With LAK, we obtain for La2Te5 (Cmcm) (r2SCAN structure, axes a < c < b) (remark: without dispersion, so weakly bound layers or chains may lie too far apart) a Sharvin conductance per unit area through the (001) plane of 0.412 ×10¹⁵ S/m², a Sharvin conductance per unit area through the (100) plane of 0.412 ×10¹⁵ S/m², a Sharvin conductance per unit area through the (010) plane of 0.00223 ×10¹⁵ S/m², a Sharvin conductance per unit area through the (110) plane of 0.410 ×10¹⁵ S/m², a Sharvin conductance per unit area through the (101) plane of 0.341 ×10¹⁵ S/m² and a Sharvin conductance per unit area through the (011) plane of 0.410 ×10¹⁵ S/m².

With r2SCAN + SOC, we obtain for B2 MgTl (after r2SCAN structural relaxation) a Sharvin conductance per unit area through the (001) plane of 0.675 ×10¹⁵ S/m², a Sharvin conductance per unit area through the (110) plane of 0.756 ×10¹⁵ S/m² and a Sharvin conductance per unit area through the (111) plane of 0.800 ×10¹⁵ S/m².

With LAK, we obtain for Pd5Al3 (Pbam) (DFT-r2SCAN optimised structure, c0 < a0 < b0) a Sharvin conductance per unit area through the (001) plane of 0.471 ×10¹⁵ S/m², a Sharvin conductance per unit area through the (100) plane of 0.402 ×10¹⁵ S/m², a Sharvin conductance per unit area through the (010) plane of 0.424 ×10¹⁵ S/m², a Sharvin conductance per unit area through the (110) plane of 0.400 ×10¹⁵ S/m², a Sharvin conductance per unit area through the (101) plane of 0.439 ×10¹⁵ S/m² and a Sharvin conductance per unit area through the (011) plane of 0.473 ×10¹⁵ S/m².

Calculations on CaPtSb (Pnma) (at the r2SCAN equilibrium geometry, lattice constants ordered b < a < c) with LAK yield a Sharvin conductance per unit area through the (111) plane of 0.437 ×10¹⁵ S/m².